Compound & System & Theory & Remark & VBM shift upon doping, with host-core alignment [eV] & Retained spectral weight at the valence band maximum (VBM) [%] & Atom-projected weight of Sn at the valence band edge E$_{V}$ [%] \\
\hline
ZnO (P63mc) with Sn on 2.08% of the Zn sites (8.8×10²⁰ cm⁻³) & periodic array of neutral dopants, at the undoped r2SCAN lattice, no spin-orbit coupling & HSE06 on r2SCAN geometries & not checked against measurements & -0.020 & 96 & 0.1 \\